DFT results

DFT (r2SCAN) gives an In atom (neighbours O at 2.04, 2.06, 2.10 and 2.10 Å; nearest metal Zn at 3.03 Å; 4.46 Å from the defect) at an O vacancy (charge +1; the missing O was bonded to 2 In and 1 Ga; nearest metals In at 1.6 Å, Ga at 1.9 Å, Zn at 2.5 Å, In at 2.8 Å and Ga at 3.0 Å) in reduced-density amorphous InGaZnO<sub>4</sub> (ρ = 4.75 g cm⁻³) (remark: not checked against measurements; a learned potential made the glass; this method's Ga and In couplings were 30 to 70% too small in two measured radicals; the isotropic part lacks core polarization; this form is never the stable one in HSE06) a ¹¹⁵In Fermi contact hyperfine coupling of 94.0 MHz, a principal ¹¹⁵In hyperfine coupling constant of least magnitude of 89.0 MHz, an intermediate-magnitude principal value of the ¹¹⁵In hyperfine tensor of 90.0 MHz and a ¹¹⁵In A-tensor principal value (largest by absolute value) of 102 MHz.